Simulation summary

When tetragonal Y₅Rh₂Ge (space group I4/mcm, tetragonal) is calculated with r2SCAN, the nearest neighbours (Y–Rh) is 2.87 Å and the nearest neighbours (Y–Ge) is 3.21 Å. When monoclinic Tl₂Pb₂Te₃ (space group C2/m, monoclinic) is calculated with r2SCAN+rVV10, the field gradient Vzz (Tl) is -5.47 ×10²¹ V/m², the field gradient's asymmetry (Tl) is 0.31, the field gradient Vzz (Pb) is -19.1 ×10²¹ V/m² and the field gradient's asymmetry (Pb) is 0.03. We ran r2SCAN on orthorhombic AgInGa (space group Pmmm, orthorhombic) and found that its field gradient Vzz (Ag) is 1.12 ×10²¹ V/m², its field gradient's asymmetry (Ag) is 0.45, its field gradient Vzz (In) is -4.18 ×10²¹ V/m², its field gradient's asymmetry (In) is 0.76, its quadrupole coupling size (In) is 78.1 MHz and its highest NQR line (In) is 12.4 MHz. When orthorhombic Sr₂Ag₅Al₅ (space group Amm2, orthorhombic) is calculated with r2SCAN, the mean Bader basin volume (Sr) is 21.0 Å³, the mean Bader basin volume (Ag) is 28.2 Å³ and the mean Bader basin volume (Al) is 14.2 Å³. When monoclinic Hf₂Ir₂BiSb (space group Pm, monoclinic) is calculated with r2SCAN, the electron density of states mass is 0.10 m_e, the effective density of conduction states at 300 K is 8e+17 per cm³, the distance to the next conduction band is 1.07 eV, the hole mass is 0.49 m_e, the hole density of states mass is 1.4 m_e and the effective density of valence states at 300 K is 4.3e+19 per cm³. When monoclinic Sc₆GaAs₂Se₃ (space group C2/m, monoclinic) is calculated with r2SCAN, the mean Bader basin volume (Sc) is 11.5 Å³, the mean Bader basin volume (Ga) is 29.9 Å³, the mean Bader basin volume (As) is 29.9 Å³ and the mean Bader basin volume (Se) is 29.8 Å³. When monoclinic TiNi₂Pt₈ (space group C2/m, monoclinic) is calculated with r2SCAN, the nearest neighbours (Ni–Pt) is 2.64 Å and the nearest neighbours (Ti–Pt) is 2.70 Å. We ran r2SCAN on cubic YPd₄Sn₁₂ (space group Im-3, cubic) and found that its nearest neighbours (Pd–Sn) is 2.66 Å and its nearest neighbours (Y–Sn) is 3.56 Å. We ran r2SCAN on La2RhN3 (space group Immm) and found that its unscreened plasma energy of free electrons is 3.75 eV, its least unscreened plasma energy over polarisations is 1.18 eV, its lowest plasmon is 12.38 eV, its sunlight absorbed by an opaque piece is 59 %, its daylight through a 10 nm film is 50 % and its width of hyperbolic range is 1.32 eV. We ran r2SCAN on tetragonal Nb₅WMn₄ (space group P4/mmm, tetragonal) (remark: metallic, and in good metals electrons carry most of the heat) and found that its bulk over shear modulus is 2.60, its longitudinal sound speed is 5.99 km/s, its transverse sound speed is 3.02 km/s, its mean sound speed is 3.39 km/s, its Debye temperature is 411 K and its minimum lattice thermal conductivity is 1.1 W/(m K). When rhombohedral Rb₂LiNp₃O₁₂ (space group R-3m, rhombohedral) is calculated with r2SCAN shifted to the HSE06 gap + SOC, the refractive index at long wavelengths is 2.07, the electronic permittivity is 4.29, the refractive index at 589 nm is 2.21, the birefringence at long wavelengths is 0.149, the birefringence at 589 nm is 0.270 and the onset of direct absorption at 1 per μm is 2.59 eV. When orthorhombic Ti₆TaCo₅ (space group Immm, orthorhombic) is calculated with r2SCAN, the electrons per atom (filled shells, Ti 3d) is 2.9, the band centre from the Fermi level (filled shells, Ti 3d) is -1.98 eV, the electrons per atom (filled shells, Ta 5d) is 4.5, the band centre from the Fermi level (filled shells, Ta 5d) is -1.56 eV, the electrons per atom (filled shells, Co 3d) is 7.8 and the band centre from the Fermi level (filled shells, Co 3d) is -2.39 eV.